DFT results

Formula	Symmetry	Case	Method	Second-order elastic constant C44 [GPa]	νH	Polycrystalline P-wave velocity [km s⁻¹]	Polycrystalline transverse sound velocity [km s⁻¹]	Debye temperature derived from elastic moduli [K]
intermetallic Au5Al3	#123	-	MACE-MPA-0 (machine-learned potential)	32.00	0.409	3.575	1.403	184.9
intermetallic Ti5WNi4	#123	-	MACE-MPA-0 (machine-learned potential)	46.25	0.382	4.998	2.182	303.6
In4SiC4	#186	-	DFT-r2SCAN	59.43	0.268	5.567	3.135	415.4
ZnTlSbBr6	#149	-	PET-OMAD-S (machine-learned potential)	7.08	0.359	2.229	1.047	109.0
intermetallic TaMnNi6	#123	-	PET-OMat-S (machine-learned potential)	128.7	0.284	5.607	3.079	448.4
ordered Hf0.25Zr0.75Sb0.5As0.5	#156	-	DFT-HSE06	114.1	0.268	5.061	2.849	337.2
intermetallic TiNi7	#187	at the lattice parameters of VNi7	SevenNet-l3i5 (machine-learned potential)	64.72	0.356	6.053	2.863	433.1
Rb2TeO2F4	#87	-	SevenNet-l3i5 (machine-learned potential)	6.27	0.251	2.230	1.286	154.6